Simulation summary

According to transition-state theory on ωB97M-V//r2SCAN+rVV10, the reaction Hf(NMe2)4 → HfC8H24N4(H)* (in which the surface's O-H bond parts, with what it took from the surface in brackets; Hf(NMe2)4 = tetrakis(dimethylamido)hafnium) at a full inhibitor layer of acetylacetone (enol) (bound by Hacac + OH* → C5H7O2* + H2O; 3.3 per nm²), less one molecule per cell, on amorphous HfO2 surface with an OH density of 6.7 nm⁻² (1.19 nm² cell, gas at 10 Pa) (remark: not checked against measurements; from a constrained structure, not a true saddle; one patch of a glass that a learned potential made; the product can fall back, so it assumes a further step that takes 1 s; the top may be a constrained point on the way into the layer; with estimated vibrations) has a log10 of the net rate per site in s⁻¹, ignoring competing reactions (150 °C) of -12.6, a log10 of the net rate per site in s⁻¹, ignoring competing reactions (250 °C) of -14.2 and a log10 of the net rate per site in s⁻¹, ignoring competing reactions (350 °C) of -15.2.
At the transition-state theory on optB88-vdW//r2SCAN+rVV10 level, the reaction Ru(EtCp)2 → C14H17Ru* + H* (by C-H scission; Ru(EtCp)2 = bis(ethylcyclopentadienyl)ruthenium) at a full inhibitor layer of benzaldehyde (bound by benzaldehyde → C7H5O* + ½ H2; 2.5 per nm²), less one molecule per cell, on bare Ru(0001) (1.57 nm² cell, gas at 10 Pa) (remark: not checked against measurements; assumes that the H is carried off; with estimated vibrations) shows a log10 of the net rate per site in s⁻¹, ignoring competing reactions (150 °C) of 4.2, a log10 of the net rate per site in s⁻¹, ignoring competing reactions (250 °C) of 4.0 and a log10 of the net rate per site in s⁻¹, ignoring competing reactions (350 °C) of 3.5.
According to transition-state theory on HSE06-D3(BJ)//r2SCAN+rVV10, the reaction O-[C3H9Si]* + MoO2Cl2 → O-MoOCl2(O[C3H9Si])* at a full inhibitor layer of chlorotrimethylsilane (bound by SiMe3Cl + H* → SiC3H9* + HCl; 2.7 per nm²) on amorphous Al2O3 surface with an OH density of 7.2 nm⁻² (1.11 nm² cell, gas at 10 Pa) (remark: not checked against measurements; one patch of a glass that a learned potential made; the product can fall back, so it assumes a further step that takes 1 s; the slab has a lower form; with estimated vibrations) has a log10 of the net rate per site in s⁻¹, ignoring competing reactions (250 °C) of -9.3, a log10 of the net rate per site in s⁻¹, ignoring competing reactions (400 °C) of -9.9 and a log10 of the net rate per site in s⁻¹, ignoring competing reactions (550 °C) of -10.7.
According to transition-state theory on rev-vdW-DF2//r2SCAN+rVV10, the reaction O-H* + HfCp2Cl2 → O-Hf(C5H5)Cl2* + CpH (HfCp2Cl2 = dichlorobis(cyclopentadienyl)hafnium) at a full inhibitor layer of bis(dimethylamino)dimethylsilane (bound by SiMe2(NMe2)2 + H* → SiC4H12N* + C2H7N; 2.1 per nm²), less one molecule per cell, on amorphous SiO2 surface with an OH density of 4.1 nm⁻² (1.45 nm² cell, gas at 10 Pa) (remark: not checked against measurements; one patch of a glass that a learned potential made; the reference layer relaxed to a lower form; the slab has a lower form; with estimated vibrations) has a log10 of the net rate per site in s⁻¹, ignoring competing reactions (150 °C) of -10.3, a log10 of the net rate per site in s⁻¹, ignoring competing reactions (250 °C) of -8.6 and a log10 of the net rate per site in s⁻¹, ignoring competing reactions (350 °C) of -7.5.
According to transition-state theory on optB88-vdW//r2SCAN+rVV10, the reaction N-H* + SiMe2Cl2 → N-SiMe2Cl* + HCl (SiMe2Cl2 = dichlorodimethylsilane) on non-crystalline Si3N4 with 4.3 surface NH2 and 4.3 surface NH per square nanometer (1.16 nm² cell, gas at 10 Pa) (remark: r2SCAN+rVV10 missed its lab check on sticking probabilities; its edge-sharing tetrahedra may be unusually reactive; one patch of a glass that a learned potential made; other bonds change too; the adsorbed by-product has given its proton to another atom; the slab has a lower form) has a log10 of the net rate per site in s⁻¹, ignoring competing reactions (150 °C) of -0.7, a log10 of the net rate per site in s⁻¹, ignoring competing reactions (250 °C) of -0.8, a log10 of the net rate per site in s⁻¹, ignoring competing reactions (350 °C) of -0.8 and a log10 of the net rate per site in s⁻¹, ignoring competing reactions (450 °C) of -0.8.
At the transition-state theory on r2SCAN+rVV10 level, the reaction O-[C4H12NSi]* + MoCl5 → O-MoCl4* + [C4H12NSi]Cl* at a full inhibitor layer of bis(dimethylamino)dimethylsilane (bound by SiMe2(NMe2)2 + H* → SiC4H12N* + C2H7N; 1.9 per nm²), less one molecule per cell, on amorphous RuO2 film on Ru(0001) bearing 3.8 OH/nm² (model of the native oxide on Ru) (1.57 nm² cell, gas at 10 Pa) (remark: not checked against measurements; a lower path may exist; from a constrained structure, not a true saddle; its electronic state is in doubt; one patch of a glass that a learned potential made; the final products' energy is unknown; with estimated vibrations) shows a log10 of the net rate per site in s⁻¹, ignoring competing reactions (250 °C) of -40.4, a log10 of the net rate per site in s⁻¹, ignoring competing reactions (400 °C) of -28.5 and a log10 of the net rate per site in s⁻¹, ignoring competing reactions (550 °C) of -20.9.
At the transition-state theory on HSE06-D3(BJ)//r2SCAN+rVV10 level, the reaction butanal → C4H7O* + H* (as an enolate) on hydroxylated monoclinic ZrO2(-111), with 4.5 bridging OH per nm² (1.33 nm² cell, gas at 10 Pa) (remark: r2SCAN+rVV10 missed its lab check on sticking probabilities; a by-product's leaving isn't counted; includes a rearrangement of the surface; the product can fall back, so it assumes a further step that takes 1 s; with estimated vibrations) shows a log10 of the net rate per site in s⁻¹, ignoring competing reactions (150 °C) of -3.8, a log10 of the net rate per site in s⁻¹, ignoring competing reactions (250 °C) of -5.7, a log10 of the net rate per site in s⁻¹, ignoring competing reactions (350 °C) of -7.1 and a log10 of the net rate per site in s⁻¹, ignoring competing reactions (450 °C) of -8.1.
At the transition-state theory on rev-vdW-DF2//r2SCAN+rVV10 level, the reaction MoO2Cl2 → MoO2Cl* + Cl* at a full inhibitor layer of hexanethiol (bound by HexSH → C6H13S* + ½ H2; 5.6 per nm²) on clean TiN(100) surface (1.78 nm² cell, gas at 10 Pa) (remark: not checked against measurements; from a constrained structure, not a true saddle; its electronic state is in doubt; other bonds change too; the inhibitors move aside, over an unknown barrier; the top may be a constrained point on the way into the layer; with estimated vibrations) shows a log10 of the net rate per site in s⁻¹, ignoring competing reactions (250 °C) of -20.2, a log10 of the net rate per site in s⁻¹, ignoring competing reactions (400 °C) of -15.8 and a log10 of the net rate per site in s⁻¹, ignoring competing reactions (550 °C) of -13.0.
At the transition-state theory on r2SCAN+rVV10 level, the reaction HfCl4 → HfCl3* + Cl* at a full inhibitor layer of HCOOH (bound by HCOOH → CHO2* + ½ H2; 7.4 per nm²), less one molecule per cell, on bare W(110) (1.48 nm² cell, gas at 10 Pa) (remark: not checked against measurements; the product can fall back, so it assumes a further step that takes 1 s; with estimated vibrations) shows a log10 of the net rate per site in s⁻¹, ignoring competing reactions (150 °C) of -12.1, a log10 of the net rate per site in s⁻¹, ignoring competing reactions (250 °C) of -9.7 and a log10 of the net rate per site in s⁻¹, ignoring competing reactions (350 °C) of -8.1.
According to transition-state theory on HSE06-D3(BJ)//r2SCAN+rVV10, the reaction MoCl5 → MoCl4* + Cl* at a full inhibitor layer of acetic acid (bound by AcOH + OH* → C2H3O2* + H2O; 4.1 per nm²) on amorphous TiO2 surface with an OH density of 4.1 nm⁻² (1.46 nm² cell, gas at 10 Pa) (remark: not checked against measurements; one patch of a glass that a learned potential made; the product can fall back, so it assumes a further step that takes 1 s; with estimated vibrations) has a log10 of the net rate per site in s⁻¹, ignoring competing reactions (250 °C) of -8.7, a log10 of the net rate per site in s⁻¹, ignoring competing reactions (400 °C) of -9.9 and a log10 of the net rate per site in s⁻¹, ignoring competing reactions (550 °C) of -10.6.
At the transition-state theory on r2SCAN+rVV10 level, the reaction PH3 → PH2* + H* on clean Si0.5Ge0.5(100)-p(2×2) with buckled dimers (1.22 nm² cell, gas at 10 Pa) (remark: this method missed its lab check on sticking probabilities; a by-product's leaving isn't counted; a lower path may exist; one random arrangement of the alloy; the product can fall back, so it assumes a further step that takes 1 s) shows a log10 of the net rate per site in s⁻¹, ignoring competing reactions (150 °C) of 4.6, a log10 of the net rate per site in s⁻¹, ignoring competing reactions (250 °C) of 3.9, a log10 of the net rate per site in s⁻¹, ignoring competing reactions (350 °C) of 1.8 and a log10 of the net rate per site in s⁻¹, ignoring competing reactions (450 °C) of 0.0.
At the transition-state theory on rev-vdW-DF2//r2SCAN+rVV10 level, the reaction MoCp2H2 → MoH(C5H5)2* + H* (MoCp2H2 = bis(cyclopentadienyl)dihydridomolybdenum) at a full inhibitor layer of acetic acid (bound by AcOH → C2H3O* + O* + ½ H2; 3.9 per nm²) on Mo(110) (clean surface) (1.54 nm² cell, gas at 10 Pa) (remark: not checked against measurements; a higher saddle may lie on the way; a spectator ligand has slipped on or left its metal; assumes that the H is carried off; with estimated vibrations) shows a log10 of the net rate per site in s⁻¹, ignoring competing reactions (150 °C) of -1.7, a log10 of the net rate per site in s⁻¹, ignoring competing reactions (250 °C) of -1.7 and a log10 of the net rate per site in s⁻¹, ignoring competing reactions (350 °C) of -1.6.
According to transition-state theory on optB88-vdW//r2SCAN+rVV10, the reaction benzaldehyde → C7H5O* + H* (by C-H scission) on Cu(111) (clean surface) (0.88 nm² cell, gas at 10 Pa) (remark: r2SCAN+rVV10 missed its lab check on sticking probabilities; assumes that the H is carried off) has a log10 of the net rate per site in s⁻¹, ignoring competing reactions (150 °C) of -2.7, a log10 of the net rate per site in s⁻¹, ignoring competing reactions (250 °C) of -2.2, a log10 of the net rate per site in s⁻¹, ignoring competing reactions (350 °C) of -1.8 and a log10 of the net rate per site in s⁻¹, ignoring competing reactions (450 °C) of -1.4.
According to transition-state theory on rev-vdW-DF2//r2SCAN+rVV10, the reaction Hf(NMe2)4 → Hf(NMe2)3* + NMe2* (Hf(NMe2)4 = tetrakis(dimethylamido)hafnium) on bare CoSi2(111), ending in a Si-Co-Si trilayer (1.10 nm² cell, gas at 10 Pa) (remark: this method missed its lab check on sticking probabilities; crowded by its periodic images; the product can fall back, so it assumes a further step that takes 1 s) has a log10 of the net rate per site in s⁻¹, ignoring competing reactions (150 °C) of -2.9, a log10 of the net rate per site in s⁻¹, ignoring competing reactions (250 °C) of -2.3, a log10 of the net rate per site in s⁻¹, ignoring competing reactions (350 °C) of -2.0 and a log10 of the net rate per site in s⁻¹, ignoring competing reactions (450 °C) of -2.1.